Calculated properties

formula & space group & method & plasma frequency [eV] & rms Fermi velocity [×10⁵ m/s] & resistivity times mean free path [×10⁻¹⁶ Ω m²] & lowest plasma frequency [eV] & highest plasma frequency [eV] & resistivity times mean free path along best axis [×10⁻¹⁶ Ω m²] \\
\hline
HfZrTiNi2Pd2As4 & Pm & DFT (r2SCAN) & 0.90 & 2.18 & 141 & 0.68 & 1.02 & 105 \\